ZnSnBr6 in R3 | PBE+D3 (remark: doubtful) | directionally averaged hole effective mass (harmonic mean): 1.239 m₀
Zr2NiPtGe2 in P-4m2 | r2SCAN | directionally averaged hole effective mass (harmonic mean): 0.491 m₀
BaPbTiSnO6 in Imm2 | PBE | directionally averaged hole effective mass (harmonic mean): 1.044 m₀ | maximum zone-centre phonon frequency ω_max of the modelled cell: 763.8 cm⁻¹
AlPO4 in I-4 | PBE | directionally averaged hole effective mass (harmonic mean): 4.956 m₀
Na3AsSe4 in P-42_1c | PBE | directionally averaged hole effective mass (harmonic mean): 0.808 m₀ | VRH shear modulus G: 7.27 GPa | modulus of elasticity (Hill average): 19.39 GPa | C11: 33.25 GPa | C12: 12.39 GPa
berndtite (SnS2) in P-3m1, two-dimensional crystal, 1 ML | PBEsol+D3(BJ) | directionally averaged hole effective mass (harmonic mean): 0.438 m₀
ordered ThSe0.5S2.5 in Pm, two-dimensional crystal, 1 ML | rVV10 | directionally averaged hole effective mass (harmonic mean): 0.733 m₀
Sn2SiGeS4Se4 in C2 | LDA | directionally averaged hole effective mass (harmonic mean): 0.660 m₀
SbAsI6 in R3 | TASK | directionally averaged hole effective mass (harmonic mean): 1.066 m₀
Al3GaSb3As in R3m | revPBE | directionally averaged hole effective mass (harmonic mean): 0.119 m₀ | energy relative to the composition-weighted average of Al3GaSb4 and Al3GaAs4 in their P-43m forms: 22.08 meV per atom
ordered BeZn2S1.5Se1.5 in Cm | PBEsol (remark: doubtful) | directionally averaged hole effective mass (harmonic mean): 0.388 m₀
HfTiN2O in Cc | PBEsol (remark: doubtful) | directionally averaged hole effective mass (harmonic mean): 1.607 m₀